First-principles data

Q: What does PBEsol + Boltzmann transport give for Ni3Sn4 (C2/m) (remark: the same calculation in r2SCAN missed its lab check)?
A: The intrinsic (phonon) resistivity ρ_xx along a at 373 K is 23.1 μΩ cm, the electron–phonon-limited resistivity ρ_yy(373 K) along b is 11.1 μΩ cm, the intrinsic (phonon) electrical resistivity ρ_zz at 373 K is 20.6 μΩ cm, the electron–phonon-limited resistivity ρ_xz(373 K) is 7.71 μΩ cm and the phonon-limited electrical resistivity at 373 K, averaged over directions is 15.4 μΩ cm.

Q: What does r²SCAN + spin-orbit coupling + Boltzmann transport give for Pd3Be (Cmcm) (remark: the same calculation in r2SCAN missed its lab check)?
A: The phonon-limited electrical resistivity along a at 373 K is 4.98 μΩ cm, the ρ_b(373 K), phonon-limited is 7.67 μΩ cm, the c-axis phonon-limited resistivity at 373 K is 10.4 μΩ cm and the phonon-limited electrical resistivity at 373 K, averaged over directions is 7.02 μΩ cm.